DFT (PBEsol) run on Be4 Ni1 Pd3 [P4/mmm, no. 123], compare: mixture finished: band gap in PBEsol = 0.00 eV
DFT (PBEsol) run on Ga1 Hf4 N2 Pb1 Tl1 [Pmn2₁, no. 31], compare: mixture finished: band gap in PBEsol = 0.00 eV
DFT (PBEsol) run on Au2 C3 Ta6 [R3̄m, no. 166], compare: mixture finished: band gap in PBEsol = 0.00 eV